Computed values

Zr6CS3 [P21/c] by DFT (r2SCAN) -> average atomic basin volume of zirconium from Bader analysis 16.5 Å3, average atomic basin volume of carbon from Bader analysis 14.8 Å3, average atomic basin volume of sulfur from Bader analysis 20.9 Å3
Ag7Al3 [Pm, No. 6] by DFT (r2SCAN) -> ρλ along the worst axis 14.8 ×10⁻¹⁶ Ω m²